First-principles data

Q: What does r2SCAN meta-GGA give for an In atom (neighbours O at 2.13, 2.13, 2.21, 2.21 and 2.26 Å; nearest metal Zn at 3.11 Å; 4.39 Å from the defect) at an O vacancy holding two H (charge +1; as H2; the missing O was bonded to 2 In and 1 Ga; nearest metals In at 2.1 Å, Ga at 2.3 Å, In at 3.0 Å, Ga at 3.7 Å and Ga at 3.8 Å) in InGaZnO4 in the amorphous phase (remark: a learned potential made the glass; it may ionize in a larger cell; this form is never the stable one in HSE06)?
A: The l = 0 component of the spin population in the atom's PAW augmentation sphere is 0.004 electrons, the p component of the local spin magnetization in the PAW sphere is 0.000 electrons and the atomic d spin population ρd within the PAW radius is 0.000 electrons.

Q: What does r2SCAN meta-GGA give for an H atom (neighbours Ga at 1.69 Å (which has 3 O), Zn at 1.85 Å (3 O), Zn at 1.92 Å (3 O); nearest O at 2.55 and 2.73 Å) at an O vacancy holding one H (charge 0; as H on metal; the missing O was bonded to 1 Ga and 3 Zn; nearest metals Zn at 1.8 Å, Ga at 1.8 Å, Zn at 2.9 Å, Zn at 3.4 Å and Zn at 3.4 Å) in amorphous oxide with a metal composition of In:Ga:Zn = 1:1:2 (remark: a learned potential made the glass; this form is never the stable one in HSE06)?
A: The l = 0 component of the spin population in the atom's PAW augmentation sphere is 0.001 electrons.

Task: estimate the HSE06 on r2SCAN geometries result for a Ga atom (neighbours O at 1.86, 1.89 and 1.91 Å; nearest metal Zn at 2.80 Å; 2.72 Å from the defect) with the most spin in its sphere at an O vacancy holding one H (charge 0; as H on metal; the missing O was bonded to 2 Ga and 1 Zn; nearest metals Zn at 1.9 Å, Ga at 2.0 Å, Ga at 2.5 Å, Ga at 2.7 Å and Ga at 3.2 Å) in amorphous Ga-Zn oxide (Ga:Zn = 2:1) (remark: a learned potential made the glass; this form is never the stable one in HSE06).
Answer: l = 0 component of the spin population in the atom's PAW augmentation sphere 0.168 electrons, p component of the local spin magnetization in the PAW sphere 0.111 electrons and atomic d spin population ρd within the PAW radius 0.010 electrons

Task: estimate the LAK on r2SCAN geometries result for a Zn atom (neighbours O at 1.91, 1.91, 1.95 and 2.48 Å; nearest metal Ga at 3.02 Å; 4.51 Å from the defect) at an O vacancy (charge +1; the missing O was bonded to 3 Ga; nearest metals Ga at 1.7 Å, Ga at 1.8 Å, Ga at 2.3 Å, Ga at 3.4 Å and Ga at 3.4 Å) in amorphous Ga-Zn oxide (Ga:Zn = 5:1) (remark: a learned potential made the glass; this form is never the stable one in HSE06).
Answer: l = 0 component of the spin population in the atom's PAW augmentation sphere 0.002 electrons, p component of the local spin magnetization in the PAW sphere 0.002 electrons and atomic d spin population ρd within the PAW radius 0.003 electrons

Task: estimate the HSE06 on r2SCAN geometries result for a Ga atom (neighbours O at 1.87, 1.89, 1.92, 1.97 and 1.99 Å; nearest metal Ga at 2.90 Å; 4.7 Å from the defect) at an O vacancy (charge +1; the missing O was bonded to 3 Ga; nearest metals Ga at 1.7 Å, Ga at 2.1 Å, Ga at 2.4 Å, Ga at 3.2 Å and Ga at 3.4 Å) in Ga2O3 in the amorphous phase (remark: a learned potential made the glass; this form is never the stable one in HSE06).
Answer: l = 0 component of the spin population in the atom's PAW augmentation sphere 0.007 electrons, p component of the local spin magnetization in the PAW sphere 0.006 electrons and atomic d spin population ρd within the PAW radius 0.001 electrons

Q: What does r2SCAN meta-GGA give for an In atom (neighbours O at 2.04, 2.13, 2.16, 2.26, 2.33 and 2.37 Å; nearest metal Zn at 3.03 Å; 3.87 Å from the defect) at interstitial H (charge 0; as H on metal; nearest metals Zn at 1.7 Å, Zn at 1.8 Å, Zn at 3.0 Å, In at 3.6 Å and In at 3.7 Å) in amorphous oxide with a metal composition of In:Ga:Zn = 3:1:2 (remark: a learned potential made the glass; the structure isn't a minimum in HSE06; this form is never the stable one in HSE06)?
A: The l = 0 component of the spin population in the atom's PAW augmentation sphere is -0.002 electrons, the p component of the local spin magnetization in the PAW sphere is -0.001 electrons and the atomic d spin population ρd within the PAW radius is 0.000 electrons.

Task: estimate the r2SCAN meta-GGA result for an In atom (neighbours O at 2.09, 2.11, 2.11, 2.19 and 2.19 Å; nearest metal Zn at 3.00 Å; 2.99 Å from the defect) at interstitial H (charge 0; as H on metal; nearest metals Zn at 1.7 Å, Zn at 1.8 Å, In at 3.0 Å, In at 3.1 Å and Zn at 3.2 Å) in a-InZnO (In:Zn = 1:1) (remark: a learned potential made the glass; the structure isn't a minimum in HSE06; this form is never the stable one in HSE06).
Answer: l = 0 component of the spin population in the atom's PAW augmentation sphere -0.002 electrons, p component of the local spin magnetization in the PAW sphere -0.002 electrons and atomic d spin population ρd within the PAW radius 0.000 electrons

Q: What does LAK on r2SCAN geometries give for a Ga atom (neighbours O at 1.82, 1.84, 1.87 and 1.89 Å; nearest metal Zn at 2.96 Å; 6.97 Å from the defect) at an O vacancy (charge +1; the missing O was bonded to 2 Ga and 1 Zn; nearest metals Zn at 2.0 Å, Ga at 2.3 Å, Ga at 2.4 Å, Ga at 3.0 Å and In at 3.4 Å) in amorphous In-Ga-Zn oxide (In:Ga:Zn = 1:3:2) (remark: a learned potential made the glass; this form is never the stable one in HSE06)?
A: The l = 0 component of the spin population in the atom's PAW augmentation sphere is 0.002 electrons, the p component of the local spin magnetization in the PAW sphere is 0.001 electrons and the atomic d spin population ρd within the PAW radius is 0.001 electrons.

Q: What does r2SCAN meta-GGA give for an O atom (neighbours Ga at 1.84 Å (which has 4 O), Ga at 1.86 Å (4 O), In at 2.39 Å (4 O); 4.26 Å from the defect) at an O vacancy holding one H (charge 0; as H on metal; the missing O was bonded to 3 Ga; nearest metals Ga at 1.8 Å, Ga at 1.8 Å, Ga at 2.4 Å, Ga at 3.4 Å and Ga at 3.5 Å) in amorphous In-Ga oxide (In:Ga = 1:5) (remark: a learned potential made the glass; this form is never the stable one in HSE06)?
A: The l = 0 component of the spin population in the atom's PAW augmentation sphere is 0.010 electrons and the p component of the local spin magnetization in the PAW sphere is 0.050 electrons.

Task: estimate the LAK on r2SCAN geometries result for a Zn atom (neighbours O at 1.92, 2.01, 2.04 and 2.05 Å; nearest metal Ga at 2.81 Å; 2.71 Å from the defect) at an O vacancy holding one H (charge 0; as H on metal; the missing O was bonded to 1 Ga and 2 Zn; nearest metals Zn at 1.8 Å, Zn at 2.1 Å, Zn at 2.7 Å, Zn at 2.8 Å and Ga at 2.8 Å) in a-GaZnO (Ga:Zn = 1:5) (remark: a learned potential made the glass; the structure isn't a minimum in HSE06; this form is never the stable one in HSE06).
Answer: l = 0 component of the spin population in the atom's PAW augmentation sphere 0.002 electrons, p component of the local spin magnetization in the PAW sphere 0.001 electrons and atomic d spin population ρd within the PAW radius 0.003 electrons

Q: What does r2SCAN meta-GGA give for an In atom (neighbours O at 2.06, 2.07, 2.10, 2.13 and 2.24 Å; nearest metal Zn at 3.20 Å; 5.04 Å from the defect) at an O vacancy (charge +1; the missing O was bonded to 2 Ga and 1 Zn; nearest metals Ga at 1.7 Å, Zn at 2.6 Å, Zn at 3.1 Å, Ga at 3.2 Å and Zn at 3.5 Å) in amorphous In-Ga-Zn oxide (In:Ga:Zn = 1:3:6) (remark: a learned potential made the glass; this form is never the stable one in HSE06)?
A: The l = 0 component of the spin population in the atom's PAW augmentation sphere is 0.009 electrons, the p component of the local spin magnetization in the PAW sphere is 0.004 electrons and the atomic d spin population ρd within the PAW radius is 0.001 electrons.

Task: estimate the r2SCAN meta-GGA result for an O atom (neighbours Zn at 1.98 Å (which has 4 O), Zn at 2.07 Å (5 O), Zn at 2.08 Å (4 O), In at 2.22 Å (5 O); H at 2.21 Å; 2.21 Å from the defect) at interstitial H (charge 0; as H on metal; nearest metals Zn at 1.7 Å, Zn at 2.0 Å, Zn at 2.2 Å, Zn at 2.7 Å and Zn at 2.8 Å) in a-InZnO (In:Zn = 1:3) (remark: a learned potential made the glass; the structure isn't a minimum in HSE06; this form is never the stable one in HSE06).
Answer: l = 0 component of the spin population in the atom's PAW augmentation sphere 0.007 electrons and p component of the local spin magnetization in the PAW sphere 0.149 electrons

Task: estimate the r2SCAN meta-GGA result for a Zn atom (neighbours O at 1.99, 2.05, 2.06 and 2.08 Å; H at 1.60 Å; nearest metal Ga at 2.79 Å; 1.6 Å from the defect) at interstitial H (charge 0; as H on metal; nearest metals Zn at 1.6 Å, Ga at 2.6 Å, Zn at 3.2 Å, Ga at 3.4 Å and In at 3.4 Å) in amorphous oxide with a metal composition of In:Ga:Zn = 1:2:1 (remark: a learned potential made the glass; the structure isn't a minimum in HSE06; this form is never the stable one in HSE06).
Answer: l = 0 component of the spin population in the atom's PAW augmentation sphere -0.007 electrons, p component of the local spin magnetization in the PAW sphere 0.025 electrons and atomic d spin population ρd within the PAW radius 0.106 electrons

Q: What does HSE06 on r2SCAN geometries give for a Zn atom (neighbours O at 1.93, 1.94, 1.95 and 2.05 Å; nearest metal Zn at 2.86 Å; 5.04 Å from the defect) at an O vacancy (charge +1; the missing O was bonded to 2 Ga and 1 Zn; nearest metals Ga at 1.8 Å, Zn at 2.1 Å, Ga at 2.6 Å, Zn at 3.2 Å and Ga at 3.5 Å) in a-GaZnO (Ga:Zn = 1:1) (remark: a learned potential made the glass; this form is never the stable one in HSE06)?
A: The l = 0 component of the spin population in the atom's PAW augmentation sphere is 0.003 electrons, the p component of the local spin magnetization in the PAW sphere is 0.004 electrons and the atomic d spin population ρd within the PAW radius is 0.002 electrons.

Task: estimate the HSE06 on r2SCAN geometries result for an In atom (neighbours O at 2.10, 2.15, 2.16, 2.17 and 2.23 Å; nearest metal In at 3.23 Å; 5.01 Å from the defect) at interstitial H (charge 0; as a hydroxyl; nearest metals Ga at 2.4 Å, Ga at 2.6 Å, In at 2.7 Å, In at 2.8 Å and Ga at 2.8 Å) in a-InGaO (In:Ga = 1:1) (remark: a learned potential made the glass; this form is never the stable one in HSE06).
Answer: l = 0 component of the spin population in the atom's PAW augmentation sphere 0.002 electrons, p component of the local spin magnetization in the PAW sphere -0.001 electrons and atomic d spin population ρd within the PAW radius 0.001 electrons

Q: What does r2SCAN meta-GGA give for an In atom (neighbours O at 2.02, 2.10, 2.20, 2.21 and 2.26 Å; nearest metal Ga at 3.16 Å; 2.41 Å from the defect) at an O vacancy (charge +1; the missing O was bonded to 3 In and 1 Ga; nearest metals Ga at 1.9 Å, In at 2.1 Å, In at 2.4 Å, In at 2.5 Å and In at 3.7 Å) in a-InGaO (In:Ga = 3:1) (remark: a learned potential made the glass; this form is never the stable one in HSE06)?
A: The l = 0 component of the spin population in the atom's PAW augmentation sphere is 0.002 electrons, the p component of the local spin magnetization in the PAW sphere is 0.000 electrons and the atomic d spin population ρd within the PAW radius is 0.002 electrons.

Task: estimate the HSE06 on r2SCAN geometries result for an In atom (neighbours O at 2.15, 2.18, 2.21, 2.25, 2.25 and 2.25 Å; nearest metal Zn at 2.98 Å; 3.53 Å from the defect) at an O vacancy (charge +1; the missing O was bonded to 2 In and 2 Zn; nearest metals In at 1.8 Å, Zn at 2.0 Å, In at 2.6 Å, Zn at 3.0 Å and Zn at 3.0 Å) in a-InZnO (In:Zn = 1:2) (remark: a learned potential made the glass; this form is never the stable one in HSE06).
Answer: l = 0 component of the spin population in the atom's PAW augmentation sphere -0.001 electrons, p component of the local spin magnetization in the PAW sphere -0.002 electrons and atomic d spin population ρd within the PAW radius -0.001 electrons

Task: estimate the r2SCAN meta-GGA result for an O atom (neighbours Zn at 1.91 Å (which has 4 O), In at 2.17 Å (6 O), In at 2.21 Å (6 O), In at 2.23 Å (6 O); 2.35 Å from the defect) at interstitial H (charge 0; as H on metal; nearest metals Zn at 2.0 Å, In at 2.2 Å, Zn at 2.6 Å, In at 2.8 Å and In at 3.1 Å) in amorphous oxide with a metal composition of In:Ga:Zn = 4:1:1 (remark: a learned potential made the glass; the structure isn't a minimum in HSE06; this form is never the stable one in HSE06).
Answer: l = 0 component of the spin population in the atom's PAW augmentation sphere 0.003 electrons and p component of the local spin magnetization in the PAW sphere 0.066 electrons